Task: estimate the DFT (PBEsol) result for a Li₂NbSe₄V(112̄0) slab in P6̄m2, No. 187 (3.4 Å film).
Answer: highest spin magnetic moment among all atomic sites 1.883 μB

Task: estimate the DFT (PBEsol) result for Mn_{Nb} in LiNbO₂ in P6₃/mmc, No. 194 (1 in 8).
Answer: net magnetic moment of the simulation cell (spin only) 2 μB and highest spin magnetic moment among all atomic sites 2.905 μB

Task: estimate the optPBE-vdW result for the (100) surface of CdZnO2 in Pna21 (5.9 Å film).
Answer: theoretical lowest direct bandgap 0.808 eV

Q: What does HSEsol give for Br_{Se} in Cd₂Se₄Sn in I4̄2m, No. 121 (1 in 20)?
A: The theoretical widest band gap in the vicinity of the Fermi level is 0.893 eV, the theoretical HOMO-LUMO gap is 0.588 eV, the net magnetic moment of the simulation cell (spin only) is 1 μB and the highest spin magnetic moment among all atomic sites is 0.173 μB.

Q: What does hybrid DFT (HSE06) give for a (100) film of Fe5Pt5Pd2 (about 12 Å thick (on the ordered crystal's own axes), with Mn for the outermost Fe)?
A: The workfunction is 4.53 eV.

Task: estimate the DFT (r2SCAN) result for neutral Hᵢ in Ge₈S₃Te₅ in Pm, No. 6 (32-atom cell, from the pure elements) (remark: doubtful: it includes the strain energy of another functional's geometry).
Answer: formation energy E_f 1.32 eV

Task: estimate the PBEsol+SOC result for a (10-10) film of BaSr (about 11 Å thick, with Cs for the outermost Ba).
Answer: N(E) within ~0.2 eV of E_F 1.683 states/eV per atom

Q: What does DFT (r2SCAN) give for a (100) film of GeMn₅ (about 7 Å thick, with Cu for the outermost Mn)?
A: The net magnetic moment μ is 1.33 μB per atom.

Q: What does DFT (r2SCAN) give for Re substituting for Pt (next to 12 Pt) in Pt7Cu in Fm-3m (1 in 28)?
A: The N(E) within ~0.4 eV of E_F is 0.991 states/eV per atom.

Task: estimate the DFT (r2SCAN) result for an InSc₂Se(112̄0) slab in R3̄m, No. 166 (3.6 Å film).
Answer: theoretical energy band gap 0.00 eV

Q: What does DFT (r2SCAN) give for an AsBiCa₂(1 1 0) slab in P4/mmm, No. 123 (7.5 Å film)?
A: The N(E) within ~0.2 eV of E_F is 0.609 states/eV per atom.

Q: What does r2SCAN+rVV10 give for Cd_{Fe} in CuAl2-type BFe₂ (1 in 16)?
A: The N(E) within ~0.4 eV of E_F is 0.437 states/eV per atom, the spin polarisation near the Fermi level is -43.75 %, the net magnetic moment of the simulation cell (spin only) is 34.4 μB and the highest spin magnetic moment among all atomic sites is 2.617 μB.